According to r2SCAN+rVV10, In$_{2}$AlAs$_{3}$ [Cc] has a formation enthalpy of -0.4 eV/atom.

At the r2SCAN meta-GGA level, Sr$_{3}$Rh$_{2}$O$_{9}$ [R$\bar{3}$c] shows a bulk modulus K of 87 GPa.

At the r2SCAN+rVV10 level, a (110)-oriented Ta$_{2}$FeCoGeSb surface [I2$_{1}$2$_{1}$2$_{1}$] (spin polarization neglected) shows a specific surface energy of 2.9 J m-2.

At the r2SCAN+rVV10 level, LiCuCdSiSe$_{4}$ [I$\bar{4}$] shows a mean atomic volume of 23 A^3/atom.

According to HSE06 hybrid DFT, Ti8Ge16O47Se [P1] has a mean atomic volume of 13 A^3/atom.

At the r2SCAN meta-GGA level, BiCuCl$_{4}$ [P2$_{1}$/c] shows a modulus of rigidity (G) of 4 GPa and a Young's modulus of 12 GPa.

According to r2SCAN meta-GGA, a (0001)-oriented Zr$_{12}$PtC$_{8}$Bi$_{8}$ surface [R$\bar{3}$m] has an E$_{ads}$(F) from r2SCAN of -0.09 eV.

According to r2SCAN+rVV10, Na$_{21}$Sr$_{2}$O(CN$_{2}$)$_{11}$(NH$_{2}$) [Cm] has a mean atomic volume of 13 A^3/atom.

According to r2SCAN meta-GGA, Pd2Se [Pnma] has a bulk modulus K of 110 GPa.

At the r2SCAN meta-GGA level, a (110)-oriented Cs$_{2}$GaAlTe$_{4}$ surface [C2] shows a specific surface energy of 0.1 J m-2.

At the r2SCAN meta-GGA level, Ti3AlC [Pm-3m] shows a formation enthalpy of -0.7 eV/atom.

At the r2SCAN meta-GGA level, CsY$_{2}$Au$_{6}$ [P6/mmm] shows a crystallographic density D$_{x}$ of 10.63 g/cm3, a signed distance to the hull of all other phases (positive above) of 46 meV per atom, an E$_{coh}$ per atom of 3.95 eV/atom and a density of states at the Fermi energy of 0.41 per eV per atom.

At the r2SCAN meta-GGA level, TiTa$_{2}$N$_{5}$ [Cmcm] (remark: the magnetic order is undecided) shows a largest atomic magnetic moment of 0.13 μ_B, a volume magnetization μ$_{0M}$ of 0.07 T, a spin polarization ratio at the Fermi energy (absolute value) of 36 % and an energetic preference for ferromagnetism over the lowest-lying alternative ordering of 1 meV per magnetic atom.

According to r2SCAN meta-GGA, a (101)-oriented NaAgBeSiS$_{4}$ surface [I$\bar{4}$] has a specific surface energy of 0.4 J m-2.

According to r2SCAN meta-GGA, hexagonal NaSc6Hf2N9 [No. 187] (spin-unpolarized) has a mean atomic volume of 12 A^3/atom.

At the HSE06 hybrid DFT level, Cd$_{2}$Hf$_{3}$S$_{8}$ [P4$_{3}$32] shows a computed E$_{g}$^dir of 1.78 eV.

According to HSE06 hybrid DFT, ThRh2Ge2 [I4/mmm] has a formation enthalpy of -1.1 eV/atom.

According to r2SCAN+rVV10, BaHg$_{2}$S$_{3}$ [C2] has a crystallographic density D$_{x}$ of 6.20 g/cm3, a signed distance to the hull of all other phases (positive above) of 77 meV per atom and an E$_{coh}$ per atom of 3.10 eV/atom.

According to r2SCAN, harmonic, Sr3Pd15Bi2 [P4/mmm] has a minimum optical phonon frequency at q = 0 (r2SCAN, imaginary given as negative) of 33 1/cm, a highest q = 0 phonon frequency from the analytic part of the r2SCAN dynamical matrix of 172 1/cm, a lowest r2SCAN vibrational frequency among modes that double the unit cell (negative for an imaginary mode) of 16 1/cm, a frequency of the most unstable phonon mode from r2SCAN (negative, or 0 if all modes are stable) of 0 1/cm, an upper limit of the r2SCAN phonon spectrum of 182 1/cm and a ⟨ω$_{ph}$⟩ (r2SCAN) of 104 1/cm.

According to r2SCAN meta-GGA, Ag2Nb3O7F3 [P21] has a crystallographic density D$_{x}$ of 5.67 g/cm3 and an E$_{coh}$ per atom of 5.63 eV/atom.

At the r2SCAN meta-GGA level, a (112)-oriented double perovskite LiLa$_{2}$SbO$_{6}$ surface shows a specific surface energy of 1.1 J m-2.

At the r2SCAN+rVV10 level, Mg$_{2}$GeTe$_{2}$Se$_{2}$ [C2] shows a computed energy band gap of 1.0 eV.

At the r2SCAN meta-GGA level, Ba$_{6}$ZnSnON [P2] shows a crystallographic density D$_{x}$ of 5.17 g/cm3, a signed distance to the hull of all other phases (positive above) of 46 meV per atom and an E$_{coh}$ per atom of 3.44 eV/atom.

According to r2SCAN meta-GGA, ZrTiWN$_{4}$ [P2/m] has a modulus of rigidity (G) of 145 GPa and a Young's modulus of 357 GPa.